DFT results

a free-standing (112) film of 8 cation layers cut from tetragonal (P42/nmc) ZrO2, indexed on a 3.6 × 3.6 × 5.2 Å cell, with 1 HF taken up on each face per 37 Å² cell; r2SCAN+rVV10 (remark: not checked against measurements; it may have no barrier to the lower form; only metastable); energy above the lowest structure found for this film 29 meV per cation
rutile SnO2 in P42/mnm, C on O's site, charge -1, 1 unpaired electron, no free-carrier scattering, 1e20 defects/cm³, averaged over directions; HSE06 (partly with r2SCAN force constants) + T-matrix and Boltzmann transport (remark: the same calculation in r2SCAN missed its lab check on dopants that give free carriers; leaves out scattering by the defect's spin or reorientation); lattice thermal conductivity at 300 K (with only the defect's mass change) 47.6 W/(m K)